formula; space group; functional; density [g/cm³]; energy above competing phases [meV/atom]; cohesive energy [eV/atom]; states at Fermi level [per eV per atom]
YAg3PdO4; P1; r2SCAN; 7.00; 104; 4.37; 0.08